First-principles data

Compound	Symmetry	Theory	Largest local d moment surviving at long times in the paramagnet [μB]	Maximum instantaneous local moment of a d shell [μB]
Fe5Al2	R-3m	PBEsol+DMFT	2.199	2.533